DFT results

crystal  symmetry  functional  theoretical Eg [eV]
KNaSr4Ti4Ta2N12  P4/nmm  HSE  1.31
tetragonal HfZnAs₂  No. 122  HSE  1.52
triclinic BaZn₃(NH₂)₃ClF₄  No. 1  HSE  5.24
tetragonal CsNaSi₂  No. 142  HSE  1.47
monoclinic Mg₄Sc₃Sb₂N₉  No. 12  r2SCAN+rVV10  1.84
W3TeSe5  Cm  G0W0 with spin-orbit coupling  1.23
ZnAlPS  Pna21  HSE  3.44
tetragonal Hg₃Zn₃Se₄S₂  No. 115  r2SCAN+rVV10  0.19